Within revPBE, CoNiSi (P6_3/mmc) (on the lattice of PdNiSi) is found to have a density of states at the Fermi level of 0.855 states/eV per atom, a degree of spin polarisation around EF of -37.17 % and a highest spin moment of any atom of 1.118 Bohr magnetons.
TaPtS4 (P2/m) (on the lattice of VPtS4) was studied in PBE+D3(BJ), where its density of states at the Fermi level equals 0.682 states/eV per atom.
PbSiGe2 (P3m1) (-0.75% biaxial strain in the (0001) plane) was studied in DFT (PBE), where its density of states at the Fermi level equals 0.235 states/eV per atom, its elastic strain energy equals 1.136 meV/atom and its mean in-plane stress (negative in compression) equals -0.777 GPa.
ordered Hg3P0.5As1.5 (R-3m) was studied in DFT (r2SCAN), where its density of states at the Fermi level equals 0.431 states/eV per atom.
Within DFT (PBEsol), RuMoP (P-62m) (on the lattice of ZrMoP) is found to have a density of states at the Fermi level of 1.163 states/eV per atom, a degree of spin polarisation around EF of -18.45 % and a highest spin moment of any atom of 0.328 Bohr magnetons.
Within DFT (PBEsol), KLaRuO4 (I4mm) (+4.5% biaxial strain in the (001) plane) is found to have a density of states at the Fermi level of 0.864 states/eV per atom, an elastic strain energy of 45.49 meV/atom and a mean in-plane stress (negative in compression) of 10.64 GPa.
Si2GeC (P6_3mc) (+4.5% biaxial strain in the (0001) plane) was studied in r²SCAN+SOC, where its density of states at the Fermi level equals 0.107 states/eV per atom.
Within DFT (PBEsol), dhcp aluminium (P6_3/mmc) (remark: doubtful) is found to have a density of states at the Fermi level of 0.390 states/eV per atom and a mean magnitude of the group velocity on the Fermi surface of 11.79 10⁵ m/s.
Within DFT (PBE), RuWC2 (P3m1) (remark: doubtful) is found to have a density of states at the Fermi level of 0.352 states/eV per atom.
TiGeSe4 (P2/m) (on the lattice of TiSnSe4) was studied in rVV10, where its density of states at the Fermi level equals 0.442 states/eV per atom.
rock-salt tantalum(IV) carbide (Fm-3m) was studied in DFT (r2SCAN), where its density of states at the Fermi level equals 0.313 states/eV per atom and its mean magnitude of the group velocity on the Fermi surface equals 10.05 10⁵ m/s.
ordered GaP0.5Sb0.5 (R-3m) was studied in DFT (PBEsol), where its density of states at the Fermi level equals 0.428 states/eV per atom and its mean magnitude of the group velocity on the Fermi surface equals 11.58 10⁵ m/s.